CeTiGe (space group P4/nmm, No. 129)
functional: DFT (r2SCAN)
formation energy: -0.70 eV/atom

La2FeSbO7 (space group Imma, No. 74)
functional: r2SCAN+U shifted to the HSE06 gap
zero-frequency electronic refractive index: 2.06
ion-clamped dielectric constant: 4.23
589 nm refractive index: 2.11
long-wavelength birefringence: 0.059
birefringence at 589 nm: 0.075
Abbe number: 24

ScZr2Co2 (space group P4/mbm, No. 127)
functional: DFT (r2SCAN)
Sc 3d PDOS at E_F (states/eV/Sc atom): 0.88
Zr 4d PDOS at E_F (states/eV/Zr atom): 0.88
Co 3d PDOS at E_F (states/eV/Co atom): 0.62

Na3Li3CdCl8 (space group R-3m)
functional: r2SCAN + SOC
spin-orbit-induced spin splitting in the valence band: 0.00 meV
coefficient α of the SOC-induced valence-band spin splitting: 0.00 eV Å
conduction-band spin splitting: 0.00 meV
conduction-band spin-splitting coefficient α: 0.00 eV Å

Hf2Te3 (space group P21/m)
functional: r2SCAN+rVV10
imaginary dielectric function ε_2 (interband only) at 3 eV: 11
imaginary dielectric function ε_2 (interband only) at 5 eV: 8.4

In3Ga3Sn (space group P63/m, No. 176)
functional: DFT (r2SCAN)
bandwidth of hyperbolic dispersion: 0.00 eV
average imaginary part of the interband relative permittivity (800–2500 nm): 91

Ti5TaPt2 (space group P-4m2)
functional: DFT (r2SCAN)
elastic tensor component C11: 269 GPa
elastic tensor component C12: 107 GPa
elastic tensor component C13: 114 GPa
elastic tensor component C33: 335 GPa
elastic tensor component C44: 72.5 GPa
elastic tensor component C66: 74.2 GPa

ScPdZn (space group P-62m, No. 189)
functional: DFT (r2SCAN)
bare plasma frequency ω_pl: 3.52 eV
r.m.s. Fermi speed: 3.20 ×10⁵ m/s
ρ_0 × λ: 14.0 ×10⁻¹⁶ Ω m²
minimum plasma frequency: 3.21 eV
highest plasma frequency ω_p in any direction: 4.06 eV
resistivity–mean free path product along the best axis: 12.0 ×10⁻¹⁶ Ω m²

NaSc2F7 (space group Cmmm)
functional: DFT (r2SCAN)
convex hull distance ΔE_hull: 40 meV per atom
cohesive energy of the solid: 5.51 eV/atom
crystallographic density D_x: 3.01 g/cc

CuIrSiS4 (space group Imma, No. 74)
functional: DFT (r2SCAN)
ratio of bulk modulus to shear modulus: 1.74
speed of longitudinal sound waves: 5.96 km s⁻¹
transverse wave speed c_T: 3.40 km s⁻¹
Debye sound velocity v_D: 3.78 km s⁻¹
θ_Debye: 441 K
κ_ph,min: 1.1 W/(m·K)

LaCo3O6 (space group C2/m, No. 12)
functional: r2SCAN+U
effective mass of electrons: 1.50 mₑ

KNaWBr6 (space group P-31c, No. 163)
functional: r2SCAN+U+rVV10
average volume of potassium atoms by Bader partitioning: 21.8 Å3
average volume of sodium atoms by Bader partitioning: 9.6 Å3
average volume of tungsten atoms by Bader partitioning: 14.5 Å3
average volume of bromine atoms by Bader partitioning: 40.8 Å3

Ca4Bi2O9 (space group P21/c)
functional: DFT (r2SCAN)
m_e* along b: 0.63 mₑ
effective mass of electrons along the crystallographic a axis: 0.95 mₑ
conduction-band effective mass normal to the (001) plane: 1.4 mₑ

HfRuAl (space group P-62m, No. 189)
functional: DFT (r2SCAN)
average volume of hafnium atoms by Bader partitioning: 13.9 Å3
average volume of ruthenium atoms by Bader partitioning: 26.8 Å3
average volume of aluminum atoms by Bader partitioning: 9.2 Å3

InGeTaS5 (space group P-1, No. 2)
functional: DFT (r2SCAN)
number of electrons in occupied 5d states per Ta atom: 3.5
number of electrons in occupied 3p states per S atom: 4.5
mean energy of the filled sulfur 3p states measured from the valence band edge: -2.81 eV

Pd5Si (space group C2/m, No. 12)
functional: DFT (r2SCAN)
atomic volume: 14.6 Å3/atom

L12 FePt3
functional: DFT (r2SCAN)
number of electrons in occupied 3d states per Fe atom: 6.3
DOS-weighted average of E − E_F over occupied Fe 3d states: -4.21 eV
number of electrons in occupied 5d states per Pt atom: 9.0
DOS-weighted average of E − E_F over occupied Pt 5d states: -3.67 eV

RhIr (space group P4/mmm, No. 123)
functional: DFT (r2SCAN)
atomic volume: 13.9 Å3/atom

NaMgBO3 (space group C2/c)
functional: DFT (r2SCAN)
average volume of sodium atoms by Bader partitioning: 7.9 Å3
average volume of magnesium atoms by Bader partitioning: 4.6 Å3
average volume of boron atoms by Bader partitioning: 1.6 Å3
average volume of oxygen atoms by Bader partitioning: 15.1 Å3

Sr5Mg4Ga (space group P4/mmm, No. 123)
functional: DFT (r2SCAN)
remark: metallic, and in good metals electrons carry most of the heat
ratio of bulk modulus to shear modulus: 1.53
speed of longitudinal sound waves: 3.86 km s⁻¹
transverse wave speed c_T: 2.28 km s⁻¹
Debye sound velocity v_D: 2.53 km s⁻¹
θ_Debye: 230 K
κ_ph,min: 0.44 W/(m·K)

La2NiNpS5 (space group Cmc21, No. 36)
functional: DFT (r2SCAN)
formation energy: -2.01 eV/atom

K3LiBe2H8 (space group P-3m1, No. 164)
functional: hybrid DFT (HSE06)
theoretical minimum vertical gap between the valence and conduction bands: 6.24 eV
theoretical SOC-corrected band gap: 5.74 eV

ScZr6Fe2 (space group C2/m, No. 12)
functional: DFT (r2SCAN)
net spin moment: 0.00 μB per atom

CaMgIn (space group I4/mmm, No. 139)
functional: DFT (r2SCAN)
atomic volume: 28.3 Å3/atom